Crystal & Symmetry & Functional & Bulk elastic modulus [GPa] \\
\hline
trigonal CsLiTeBr$_{6}$ & P312, no. 149 & PET-OMAD-S (machine-learned potential) & 11 \\
rhombohedral Ga$_{3}$AlBAs$_{5}$ & R3m, no. 160 & PET-MAD-S 1.6 (machine-learned potential) & 73 \\
Y2LuGaN & P4/mmm & GGA-PBEsol & 100 \\
rhombohedral NaLiSn$_{2}$I$_{6}$ & R3, no. 146 & HSE & 8 \\
monoclinic Ag$_{6}$In & C2/m, no. 12 & MACE-MPA-0 (machine-learned potential) & 76 \\
monoclinic Ba$_{4}$Pd$_{3}$PtTe$_{4}$ & C2, no. 5 & SevenNet-l3i5 (machine-learned potential) & 58 \\
TaNb3Ru2 & Amm2 & GGA-PBEsol & 237 \\
NaInZrF6 & P312 & HISS & 20 \\
cubic HfPdAgAl & F-43m, no. 216 & HSE & 146 \\
tetragonal Al$_{4}$PN$_{2}$Sb & P-4m2, no. 115 & GGA-PBEsol & 109 \\
orthorhombic Al$_{3}$NPAs & Imm2, no. 44 & r²SCAN & 107 \\
MoNi5 & P-62m & HSE & 241 \\
orthorhombic ZnLa$_{2}$ & Cmcm, no. 63 & r²SCAN & 38 \\
monoclinic Mg$_{2}$Sb$_{2}$O$_{7}$ & C2/m, no. 12 & HSEsol & 97 \\
monoclinic Zr$_{2}$PSeS & P2/m, no. 10 & rVV10 & 51 \\
Pt5Sn & P-62m & PET-OMat-S (machine-learned potential) & 201 \\